[r²SCAN with semicore states] low-density a-InGaZnO₄ (ρ = 4.75 g/cm³), O atom (bonded to 1 In, 1 Ga and 1 Zn at 1.82 to 2.13 Å), defect-free, quenched sample 7 (remark: such values missed their lab check; a learned potential made the glass): C_Q(¹⁷O) = 5.15 MHz
[DFT-r2SCAN] amorphous Ga2O3, O atom (bonded to 3 Ga; 2.80 Å from the defect) at an O vacancy holding one H (charge +1; as H on metal; the missing O was bonded to 3 Ga; nearest metals Ga at 1.9 Å, Ga at 2.2 Å, Ga at 2.3 Å, Ga at 3.3 Å and Ga at 3.7 Å) (remark: such values missed their lab check; a learned potential made the glass): C_Q(¹⁷O) = 6.96 MHz, asymmetry parameter of the nuclear quadrupole interaction = 0.47
[LAK on r²SCAN geometries] amorphous In-Ga-Zn-O (In:Ga:Zn = 5:1:3), O atom (bonded to 2 In, 1 Ga and 1 Zn; 3.62 Å from the defect) at interstitial H (charge -1; as a hydroxyl; nearest metals Ga at 2.4 Å, Ga at 2.5 Å, In at 2.6 Å, Zn at 3.0 Å and In at 3.1 Å) (remark: such values missed their lab check; a learned potential made the glass; it may ionize in a larger cell; metals trap two of the electrons, and in HSE06 such forms are almost never as stable as charge +1; includes a lasting rearrangement of the glass): C_Q(¹⁷O) = 2.33 MHz
[HSE06 on r²SCAN geometries] amorphous In-Ga-Zn-O (In:Ga:Zn = 1:1:4), O atom (bonded to 3 In and 1 Zn; 3.14 Å from the defect) at an O vacancy (charge 0; the missing O was bonded to 2 In and 2 Zn; nearest metals In at 1.8 Å, In at 2.2 Å, Zn at 2.4 Å, Zn at 3.0 Å and Zn at 3.4 Å) (remark: such values missed their lab check; a learned potential made the glass; it may ionize in a larger cell): C_Q(¹⁷O) = 2.82 MHz
[HSE06 on r²SCAN geometries] amorphous In-Ga-Zn-O (In:Ga:Zn = 5:1:6), O atom (bonded to 2 In, 1 Ga and 1 Zn; 2.85 Å from the defect) at interstitial H (charge -1; as H on metal; nearest metals Zn at 1.7 Å, In at 2.0 Å, In at 2.6 Å, Zn at 3.0 Å and Ga at 3.1 Å) (remark: such values missed their lab check; a learned potential made the glass; usually not the lowest form at this charge): C_Q(¹⁷O) = -2.88 MHz
[r²SCAN with semicore states] amorphous In-Ga-Zn-O (In:Ga:Zn = 2:1:3), O atom (bonded to 1 In, 1 Ga and 2 Zn at 1.97 to 2.17 Å), defect-free, quenched sample 1 (remark: such values missed their lab check; a learned potential made the glass): C_Q(¹⁷O) = -3.14 MHz
[DFT-r2SCAN] In-Zn-O in the amorphous phase (In:Zn at. ratio 1:3), O atom (bonded to 1 In and 3 Zn; 3.30 Å from the defect) at an O vacancy (charge 0; the missing O was bonded to 4 Zn; nearest metals Zn at 1.5 Å, Zn at 1.9 Å, Zn at 2.2 Å, Zn at 2.3 Å and Zn at 3.3 Å) (remark: such values missed their lab check; a learned potential made the glass; includes a lasting rearrangement of the glass): C_Q(¹⁷O) = -2.27 MHz, asymmetry parameter of the nuclear quadrupole interaction = 0.53
[LAK on r²SCAN geometries] amorphous In-Ga-Zn-O (In:Ga:Zn = 2:1:2), O atom (bonded to 1 Ga and 2 Zn; 3.26 Å from the defect) at an O vacancy (charge +2; the missing O was bonded to 1 In, 1 Ga and 1 Zn; nearest metals Zn at 2.3 Å, Ga at 2.7 Å, In at 3.0 Å, In at 3.1 Å and Ga at 3.4 Å) (remark: such values missed their lab check; a learned potential made the glass): C_Q(¹⁷O) = 3.89 MHz
[HSE06 on r²SCAN geometries] amorphous In-Ga-Zn oxide (In:Ga:Zn = 2:1:1), O atom (bonded to 1 In, 1 Ga and 1 Zn; 1.89 Å from the defect) at interstitial H (charge +1; as a hydroxyl; nearest metals Ga at 2.4 Å, In at 2.7 Å, In at 2.8 Å, Ga at 2.9 Å and Zn at 3.0 Å) (remark: such values missed their lab check; a learned potential made the glass): C_Q(¹⁷O) = 3.06 MHz
[DFT-r2SCAN] amorphous In-Ga-Zn-O (In:Ga:Zn = 1:1:2), O atom (neighbours Zn at 1.97 Å (which has 4 O), Zn at 2.01 Å (3 O), Zn at 2.03 Å (4 O), In at 2.17 Å (6 O); 3.1 Å from the defect) at an O vacancy (charge 0; the missing O was bonded to 1 Ga and 2 Zn; nearest metals Ga at 1.5 Å, Zn at 1.6 Å, Zn at 2.0 Å, Zn at 3.5 Å and Zn at 3.6 Å) (remark: such values missed their lab check; a learned potential made the glass): C_Q(¹⁷O) = 1.69 MHz, asymmetry parameter of the nuclear quadrupole interaction = 0.87
[r²SCAN with semicore states] Ga-Zn-O in the amorphous phase (Ga:Zn at. ratio 1:1), O atom (bonded to 1 Ga and 3 Zn at 1.84 to 2.21 Å), defect-free, quenched sample 1 (remark: such values missed their lab check; a learned potential made the glass): C_Q(¹⁷O) = -2.11 MHz
[LAK on r²SCAN geometries] amorphous In-Ga-Zn-O (In:Ga:Zn = 1:3:6), O atom (bonded to 1 In, 1 Ga and 1 Zn; 3.21 Å from the defect) at an O vacancy holding one H (charge -1; as H on metal; the missing O was bonded to 1 Ga and 3 Zn; nearest metals Ga at 1.8 Å, Zn at 1.9 Å, Zn at 2.2 Å, Zn at 2.6 Å and Zn at 3.3 Å) (remark: such values missed their lab check; a learned potential made the glass; metals trap two of the electrons, and in HSE06 such forms are almost never as stable as charge +1): C_Q(¹⁷O) = 5.02 MHz
[HSE06 on r²SCAN geometries] amorphous form of In₂O₃, O atom (bonded to 4 In; 3.03 Å from the defect) at interstitial H (charge -1; as H on metal; nearest metals In at 1.8 Å, In at 2.3 Å, In at 2.5 Å, In at 2.5 Å and In at 3.2 Å) (remark: such values missed their lab check; a learned potential made the glass; usually not the lowest form at this charge): C_Q(¹⁷O) = 1.65 MHz
[LAK on r²SCAN geometries] amorphous In-Ga-Zn oxide (In:Ga:Zn = 1:3:2), O atom (bonded to 3 Ga; 2.88 Å from the defect) at an O vacancy (charge +2; the missing O was bonded to 1 In and 2 Ga; nearest metals Ga at 2.3 Å, In at 2.3 Å, Ga at 2.8 Å, Ga at 3.2 Å and Ga at 3.2 Å) (remark: such values missed their lab check; a learned potential made the glass): C_Q(¹⁷O) = 4.60 MHz
[LAK on r²SCAN geometries] amorphous In-Ga-Zn-O (In:Ga:Zn = 4:1:1), O atom (bonded to 3 In and 1 Zn; 3.97 Å from the defect) at an O vacancy (charge +2; the missing O was bonded to 2 In, 1 Ga and 1 Zn; nearest metals Ga at 2.3 Å, In at 2.3 Å, In at 2.5 Å, Zn at 2.7 Å and In at 3.6 Å) (remark: such values missed their lab check; a learned potential made the glass; includes a lasting rearrangement of the glass): C_Q(¹⁷O) = 1.33 MHz
[DFT-r2SCAN] amorphous In-Ga-Zn oxide (In:Ga:Zn = 1:2:1), O atom (bonded to 1 In, 2 Ga and 1 Zn; to 1 In and 3 Zn without the defect; 2.81 Å from the defect) at interstitial H (charge -1; as a hydroxyl; nearest metals Ga at 2.5 Å, Ga at 2.6 Å, Ga at 2.6 Å, In at 2.7 Å and Ga at 3.4 Å) (remark: such values missed their lab check; a learned potential made the glass; metals trap two of the electrons, and in HSE06 such forms are almost never as stable as charge +1; includes a lasting rearrangement of the glass): C_Q(¹⁷O) = -2.55 MHz, asymmetry parameter of the nuclear quadrupole interaction = 0.24
[DFT-r2SCAN] In-Zn-O in the amorphous phase (In:Zn at. ratio 1:5), O atom (bonded to 1 In and 2 Zn; 3.12 Å from the defect) at interstitial H (charge +1; as a hydroxyl; nearest metals Zn at 2.5 Å, Zn at 2.5 Å, Zn at 2.5 Å, Zn at 2.6 Å and Zn at 2.7 Å) (remark: such values missed their lab check; a learned potential made the glass): C_Q(¹⁷O) = 5.05 MHz, asymmetry parameter of the nuclear quadrupole interaction = 0.78
[DFT-r2SCAN] amorphous In-Ga-Zn oxide (In:Ga:Zn = 10:1:1), O atom (bonded to 2 In and 1 Ga; 3.60 Å from the defect) at interstitial H (charge +1; as a hydroxyl; nearest metals Zn at 2.4 Å, In at 2.6 Å, Ga at 2.6 Å, In at 2.7 Å and In at 2.8 Å) (remark: such values missed their lab check; a learned potential made the glass): C_Q(¹⁷O) = 2.56 MHz, asymmetry parameter of the nuclear quadrupole interaction = 0.82
[HSE06 on r²SCAN geometries] amorphous In-Ga-Zn oxide (In:Ga:Zn = 3:1:2), O atom (bonded to 3 In and 1 Ga; 3.06 Å from the defect) at an O vacancy holding one H (charge -1; as H on metal; the missing O was bonded to 2 In, 1 Ga and 1 Zn; nearest metals Zn at 1.9 Å, Ga at 2.0 Å, In at 2.1 Å, In at 2.4 Å and Ga at 3.4 Å) (remark: such values missed their lab check; a learned potential made the glass; it may ionize in a larger cell; metals trap two of the electrons, and in HSE06 such forms are almost never as stable as charge +1): C_Q(¹⁷O) = -1.03 MHz
[LAK on r²SCAN geometries] In-Ga-O in the amorphous phase (In:Ga at. ratio 1:1), O atom (bonded to 1 In and 2 Ga; 3.32 Å from the defect) (the higher in coupling of 2 such) at an O vacancy (charge +2; the missing O was bonded to 2 In and 1 Ga; nearest metals In at 2.1 Å, In at 2.7 Å, Ga at 3.0 Å, Ga at 3.1 Å and Ga at 3.2 Å) (remark: such values missed their lab check; a learned potential made the glass; includes a lasting rearrangement of the glass): C_Q(¹⁷O) = 5.16 MHz